Formula & Symmetry & Case & Method & Result \\
\hline
CrTeS & R$\bar{3}$m, no. 166 & - & r²SCAN+rVV10 & layer height h from lowest to highest nucleus 3.14 Å; relaxation strain of the exfoliated layer -0.4 %; layer-to-layer distance in the crystal 6.40 Å; d$_{min}$ (interlayer, atom to atom) 3.49 Å \\
rock-salt indium arsenide & Fm$\bar{3}$m, no. 225 & (110)-oriented surface, InAs termination above InAs & r2SCAN meta-GGA & perpendicular relaxation of the outermost arsenic atoms away from the slab's central plane 0.04 Å; perpendicular relaxation of the outermost indium atoms away from the slab's central plane -0.18 Å \\